Computed values

Ti3NiIr2GaAl2 in Amm2, 193Ir Mössbauer spectrum; r²SCAN; Ir isomer shift relative to Ir metal 1.42 mm/s
orthorhombic Ti4IrN2 in Cmcm, 193Ir Mössbauer spectroscopy; r²SCAN; Ir isomer shift relative to Ir metal 2.31 mm/s
Sc2IrGa5 in I4/mmm, 193Ir Mössbauer spectrum; r²SCAN; Ir isomer shift relative to Ir metal 0.20 mm/s
rhombohedral ZrTa2Ir2Ga2 in R-3m, 193Ir Mössbauer spectroscopy; r²SCAN; Ir isomer shift relative to Ir metal 1.85 mm/s
tetragonal Y2IrPdC in P4/mmm, 193Ir Mössbauer spectroscopy; r²SCAN; Ir isomer shift relative to Ir metal 1.61 mm/s
Ti3Ir4In in P4/mmm, 193Ir Mössbauer spectrum; r²SCAN; Ir isomer shift relative to Ir metal 0.71 mm/s
rhombohedral Ir2Cu3 in R-3m, 193Ir Mössbauer spectroscopy; r²SCAN; Ir isomer shift relative to Ir metal 0.49 mm/s
trigonal SrIrTeO6 in P312, 193Ir Mössbauer spectroscopy; r²SCAN; Ir isomer shift relative to Ir metal -0.96 mm/s
rhombohedral Ba2IrZn in R3m, 193Ir Mössbauer spectroscopy; r2SCAN+rVV10; Ir isomer shift relative to Ir metal 1.47 mm/s
WFeRuIr in Pmmm, 193Ir Mössbauer spectrum; r²SCAN; Ir isomer shift relative to Ir metal 1.11 mm/s
hexagonal TiNiIr in P6_3/mmc, 193Ir Mössbauer spectroscopy; r²SCAN; Ir isomer shift relative to Ir metal 1.23 mm/s
Ta2Ir2GaSb in I-42d, 193Ir Mössbauer spectrum; r²SCAN; Ir isomer shift relative to Ir metal 1.32 mm/s
orthorhombic TiRuRhIr in Pmmm, 193Ir Mössbauer spectroscopy; r²SCAN; Ir isomer shift relative to Ir metal 1.31 mm/s
orthorhombic Mg5IrAu2 in Pbam, 193Ir Mössbauer spectroscopy; r²SCAN; Ir isomer shift relative to Ir metal 0.24 mm/s
orthorhombic Sc11Ir4In9 in Cmmm, 193Ir Mössbauer spectroscopy; r²SCAN; Ir isomer shift relative to Ir metal 1.39 mm/s
tetragonal RhIrPt in I4mm, 193Ir Mössbauer spectroscopy; r²SCAN; Ir isomer shift relative to Ir metal 0.11 mm/s
orthorhombic La2IrPdSi4 in Amm2, 193Ir Mössbauer spectroscopy; r²SCAN; Ir isomer shift relative to Ir metal 0.78 mm/s
tetragonal BaIrB in P4/nmm, 193Ir Mössbauer spectroscopy; r2SCAN+rVV10; Ir isomer shift relative to Ir metal 0.35 mm/s
cubic V6IrAs in Pm-3, 193Ir Mössbauer spectroscopy; r²SCAN; Ir isomer shift relative to Ir metal 2.35 mm/s; Mössbauer quadrupole splitting of iridium 0.00 mm/s
rhombohedral Ni2Rh2Ir in R-3m, 193Ir Mössbauer spectroscopy; r²SCAN; Ir isomer shift relative to Ir metal 0.57 mm/s
tetragonal IrPdZnSn in I-4m2, 193Ir Mössbauer spectroscopy; r²SCAN; Ir isomer shift relative to Ir metal -0.97 mm/s
Y2Rh3IrSi4 in P-4m2, 193Ir Mössbauer spectrum; r²SCAN; Ir isomer shift relative to Ir metal 0.07 mm/s
YIr3Ge2 in P6/mmm, 193Ir Mössbauer spectrum; r²SCAN; Ir isomer shift relative to Ir metal -0.63 mm/s
orthorhombic YIrAl2 in Cmcm, 193Ir Mössbauer spectroscopy; r²SCAN; Ir isomer shift relative to Ir metal 1.25 mm/s
monoclinic Sr2BiIrO6 in P2_1/c, 193Ir Mössbauer spectroscopy; r²SCAN; Ir isomer shift relative to Ir metal -0.30 mm/s
orthorhombic Y10IrSb5 in Pmc2_1, 193Ir Mössbauer spectroscopy; r2SCAN+rVV10; Ir isomer shift relative to Ir metal 2.86 mm/s
monoclinic SnIrTe in P2_1/c, 193Ir Mössbauer spectroscopy; r²SCAN; Ir isomer shift relative to Ir metal -0.87 mm/s
trigonal RuIrF6 in P312, 193Ir Mössbauer spectroscopy; r²SCAN; Ir isomer shift relative to Ir metal -3.19 mm/s
tetragonal BaIr2BP in I4mm, 193Ir Mössbauer spectroscopy; r²SCAN; Ir isomer shift relative to Ir metal -0.11 mm/s
orthorhombic CrCo2Ir in Ama2, 193Ir Mössbauer spectroscopy; r²SCAN; Ir isomer shift relative to Ir metal 1.37 mm/s
orthorhombic ScCoIr2B2 in Cmmm, 193Ir Mössbauer spectroscopy; r²SCAN; Ir isomer shift relative to Ir metal 0.21 mm/s
YbIr2 in Fd-3m, 193Ir Mössbauer spectrum; r²SCAN; Ir isomer shift relative to Ir metal 1.21 mm/s